PuPaSe₄ (space group P4/mmm) by r²SCAN+rVV10 -> nearest-neighbour bond length d(Pa–Se) 2.92 Å, nearest-neighbour bond length d(Pu–Se) 2.98 Å
CaK₃Cs₃I₈ (space group R3̄m) by r²SCAN+rVV10 -> nearest-neighbour bond length d(Ca–I) 3.17 Å, nearest-neighbour bond length d(K–I) 3.49 Å, nearest-neighbour bond length d(Cs–I) 3.78 Å
PtInTe (space group Pca21) by r²SCAN -> nearest-neighbour bond length d(Pt–Te) 2.67 Å, nearest-neighbour bond length d(Pt–In) 2.71 Å
C₁₀H₁₁ClO₃ (space group Cc) by r²SCAN+rVV10 -> nearest-neighbour bond length d(C–H) 1.08 Å, nearest-neighbour bond length d(C–O) 1.36 Å, nearest-neighbour bond length d(C–Cl) 1.79 Å
C2H12F6N2Si (space group C2/c) by r²SCAN+rVV10 -> nearest-neighbour bond length d(N–H) 1.02 Å, nearest-neighbour bond length d(H–C) 1.09 Å, nearest-neighbour bond length d(Si–F) 1.68 Å
UPa₃K₄Te₈ (space group R3̄m) by r²SCAN+rVV10 -> nearest-neighbour bond length d(Pa–Te) 3.14 Å, nearest-neighbour bond length d(U–Te) 3.16 Å, nearest-neighbour bond length d(K–Te) 3.45 Å
AlGaRh₂Fe₂Ti₂ (space group P4̄m2) by r²SCAN -> nearest-neighbour bond length d(Rh–Al) 2.56 Å, nearest-neighbour bond length d(Ti–Fe) 2.56 Å, nearest-neighbour bond length d(Ti–Rh) 2.56 Å, nearest-neighbour bond length d(Fe–Ga) 2.57 Å
V₂DyK₃O₈ (space group P3̄m1) by r²SCAN -> nearest-neighbour bond length d(V–O) 1.64 Å, nearest-neighbour bond length d(Dy–O) 2.24 Å, nearest-neighbour bond length d(K–O) 2.55 Å
GaZn₃Pt₄ (space group I4/mmm) by r²SCAN -> nearest-neighbour bond length d(Pt–Ga) 2.66 Å, nearest-neighbour bond length d(Pt–Zn) 2.66 Å
Ga₄PtRh₅ (space group P4/mmm) by r²SCAN -> nearest-neighbour bond length d(Rh–Ga) 2.51 Å, nearest-neighbour bond length d(Rh–Pt) 2.81 Å
Ni₄SrSi₆ (space group I4̄2m) by r²SCAN -> nearest-neighbour bond length d(Ni–Si) 2.21 Å, nearest-neighbour bond length d(Sr–Si) 3.02 Å
La2Au4ZnAl3 (space group P-4m2) by r²SCAN -> nearest-neighbour bond length d(Au–Al) 2.52 Å, nearest-neighbour bond length d(Au–Zn) 2.61 Å, nearest-neighbour bond length d(La–Au) 3.39 Å
AuGaI4 (space group I-4) by r²SCAN+rVV10 -> nearest-neighbour bond length d(Ga–I) 2.57 Å, nearest-neighbour bond length d(Au–I) 2.78 Å
GdCa₃Sb₃ (space group Cc) by r²SCAN+rVV10 -> nearest-neighbour bond length d(Gd–Sb) 3.09 Å, nearest-neighbour bond length d(Ca–Sb) 3.13 Å
Cu₂AcLiSb₂ (space group P3̄m1) by r²SCAN -> nearest-neighbour bond length d(Cu–Sb) 2.62 Å, nearest-neighbour bond length d(Li–Cu) 2.86 Å, nearest-neighbour bond length d(Ac–Sb) 3.36 Å
BaCa2Au (space group Immm) by r²SCAN -> nearest-neighbour bond length d(Ca–Au) 3.03 Å, nearest-neighbour bond length d(Ba–Au) 3.58 Å
Zn₂Pd₂La₃Si₄ (space group Immm) by r²SCAN -> nearest-neighbour Si–Si distance 2.41 Å, nearest-neighbour bond length d(Pd–Si) 2.43 Å, nearest-neighbour bond length d(Zn–Si) 2.56 Å, nearest-neighbour bond length d(La–Pd) 3.20 Å, nearest-neighbour bond length d(La–Si) 3.21 Å
VAg₂RbCl₈ (space group P1̄) by r²SCAN+rVV10 -> nearest-neighbour bond length d(V–Cl) 2.24 Å, nearest-neighbour bond length d(Ag–Cl) 2.48 Å, nearest-neighbour bond length d(Rb–Cl) 3.25 Å
Fe₃HfGe₂ (space group P6₃/mmc) by r²SCAN -> nearest-neighbour bond length d(Fe–Ge) 2.38 Å, nearest-neighbour Fe–Fe distance 2.49 Å, nearest-neighbour bond length d(Hf–Ge) 2.80 Å
C₇H₁₄ClN₁₀O₆Pr (space group P1̄) by r²SCAN+rVV10 -> nearest-neighbour bond length d(O–H) 0.98 Å, nearest-neighbour bond length d(N–H) 1.02 Å, nearest-neighbour bond length d(C–H) 1.08 Å, nearest-neighbour bond length d(C–O) 1.25 Å, nearest-neighbour N–N distance 1.28 Å, nearest-neighbour bond length d(C–N) 1.33 Å
Cr3Ni7 (space group C2/m) by r²SCAN -> nearest-neighbour bond length d(Cr–Ni) 2.48 Å, nearest-neighbour Ni–Ni distance 2.49 Å
WK₃Cl₂F₆ (space group P3̄m1) by r²SCAN+U -> nearest-neighbour bond length d(W–F) 1.90 Å, nearest-neighbour bond length d(K–F) 2.97 Å, nearest-neighbour bond length d(K–Cl) 3.09 Å
Co₂Hf₂La (space group I4/mmm) by r²SCAN -> nearest-neighbour Co–Co distance 2.32 Å, nearest-neighbour bond length d(Hf–Co) 2.61 Å, nearest-neighbour bond length d(La–Co) 3.33 Å
Rh₃Y₂Sb (space group P6₃/mmc) by r²SCAN -> nearest-neighbour bond length d(Rh–Sb) 2.67 Å, nearest-neighbour bond length d(Y–Rh) 3.03 Å